Simulation summary

We ran GGA-PBEsol on oxygen-site phosphorus in rutile SnO<sub>2</sub> (charge state +3, P relaxed off-center, resembling an interstitial–vacancy pair) and found that its on-site force constant of P along the softest direction is 18.5 eV/Å², its intermediate principal value of the onsite force-constant tensor Φ<sub>ii</sub> of the phosphorus atom is 22.2 eV/Å² and its maximum principal value of the onsite force-constant tensor Φ<sub>ii</sub> of the phosphorus atom is 29.4 eV/Å².